Calculated properties

compound & system & theory & remark & initial-state contribution to the O 1s binding energy shift from the average over O atoms in the defect-free film [eV] & initial-state ΔBE(O 1s) vs. the same atom without the defect [eV] \\
\hline
amorphous InGaZnO$_{4}$ cooled from the melt at 270 K/ps & O atom (bonded to 1 In, 2 Ga and 1 Zn; 3.73 Å from the defect) at interstitial H (charge +1; as a hydroxyl; nearest metals Ga at 2.3 Å, Zn at 2.5 Å, Zn at 2.6 Å, Ga at 2.6 Å and Zn at 2.8 Å) & DFT-r2SCAN & not checked against measurements; a learned potential made the glass; includes a lasting rearrangement of the glass; without the cell's charged background, about 0.2 eV higher per unit of positive charge; with the core hole its sign may differ & -0.30 & 0.04 \\